Simulation summary

With r2SCAN+D4, we obtain for a neutral P-on-Zn antisite in AcZn2PN4 (I-42m) (32-atom cell, from the pure elements) a defect formation enthalpy ΔHf of 2.54 eV. With DFT-r2SCAN, we obtain for a neutral Rh vacancy defect in Hf2TiRh2NiAl3 (Amm2, orthorhombic) (27-atom host supercell, chemical potentials taken from the elemental phases) a defect formation enthalpy ΔHf of 3.25 eV. With optB88-vdW, we obtain for a neutral W vacancy defect in TiWMo2Si8 (P4/mmm, tetragonal) (48-atom host supercell, chemical potentials taken from the elemental phases) (remark: doubtful: it includes the strain energy of another functional's geometry) a defect formation enthalpy ΔHf of 3.34 eV. Calculations on a neutral Ge vacancy defect (8-fold site) in SrMg4Ge3 (P4/mmm, tetragonal) (32-atom host supercell, chemical potentials taken from the elemental phases) with DFT-r2SCAN yield a defect formation enthalpy ΔHf of 2.45 eV. With DFT-r2SCAN, we obtain for a neutral Mo-on-Te antisite (site 1 of 4) in TiMo3Te8 (Cm) (24-atom cell, from the pure elements) (remark: doubtful: it includes the strain energy of another functional's geometry) a defect formation enthalpy ΔHf of 3.57 eV. With DFT-PBEsol, we obtain for a neutral Sn vacancy defect in SrNiSnGe2 (I4mm, tetragonal) (25-atom host supercell, chemical potentials taken from the elemental phases) a defect formation enthalpy ΔHf of 1.36 eV. With DFT-PBEsol, we obtain for a neutral Ga-on-Sc antisite defect in ordered Sc0.5Ga0.5N (R-3m, rhombohedral) (28-atom host supercell, chemical potentials taken from the elemental phases) a defect formation enthalpy ΔHf of 3.70 eV. Calculations on a neutral O interstitial in ordered Sn0.25Ge0.75O2 (C2/m, monoclinic) (36-atom host supercell, chemical potentials taken from the elemental phases) with DFT (LDA) (remark: doubtful: it includes the strain energy of another functional's geometry) yield a defect formation enthalpy ΔHf of 2.59 eV. Calculations on a neutral Ge-on-Pt antisite defect (site 2 of 5) in Mg3Pt12Ge (P4/mmm, tetragonal) (32-atom host supercell, chemical potentials taken from the elemental phases) with DFT-PBEsol yield a defect formation enthalpy ΔHf of 0.55 eV. With DFT (LDA), we obtain for a neutral In-on-Sc antisite defect in Y3Sc2InN6 (P2/m, monoclinic) (24-atom host supercell, chemical potentials taken from the elemental phases) (remark: doubtful: it includes the strain energy of another functional's geometry) a defect formation enthalpy ΔHf of 4.24 eV. Calculations on a neutral Ta vacancy defect (14-fold site) in Ta8W (I4/mmm, tetragonal) (tungsten-rich, 27 atoms/cell) with DFT-PBEsol yield a defect formation enthalpy ΔHf of 3.87 eV. With DFT-PBEsol, we obtain for a neutral Ge vacancy defect (site 1 of 3) in Sn2Ge3SSe4 (Cm, monoclinic) (30-atom host supercell, chemical potentials taken from the elemental phases) a defect formation enthalpy ΔHf of 0.40 eV. With DFT-HSE06, we obtain for a neutral In vacancy defect in a sheet of ordered In0.25Ga0.75Se (32-atom host supercell, chemical potentials taken from the elemental phases) (remark: doubtful: it includes the strain energy of another functional's geometry) a defect formation enthalpy ΔHf of 2.90 eV. With DFT-HSE06, we obtain for a neutral Te interstitial in Cd5Se4Te (I-4) (30-atom cell, from the pure elements) (remark: doubtful: it includes the strain energy of another functional's geometry) a defect formation enthalpy ΔHf of 2.03 eV. Calculations on a neutral Ag interstitial in MgY4Ag5 (P4/mmm, tetragonal) (40-atom host supercell, chemical potentials taken from the elemental phases) with rMS-RPBEl (remark: doubtful: it includes the strain energy of another functional's geometry) yield a defect formation enthalpy ΔHf of 1.86 eV. Calculations on neutral interstitial H in Mg7In2 (P-31m, trigonal) (indium-rich, 27 atoms/cell) with DFT-r2SCAN yield a defect formation enthalpy ΔHf of -0.01 eV.